DFT results

Zr2Nb3SiCN3 (Cm) by DFT (LDA) (remark: doubtful: it includes the strain energy of another functional's geometry) → ΔH_mix relative to Zr2Nb3C2N3 (Cm) and Zr2Nb3Si2N3 (Cm) 160.7 meV atom⁻¹